DFT results

compound, symmetry, case, functional, result
tetragonal FePt3Be2, #123, "double counting: fixed, kelvin: 600", r²SCAN+DMFT at 600 K with a fixed double counting, "minimum of the magnetic-ion character at the VBM and at the CBM (DMFT, 0 if gapless or if the gap is set by a wide band) 0.00 %"
Nb6IrAu, Pm-3, (210) surface, r2SCAN, specific surface energy 2.6 J/m2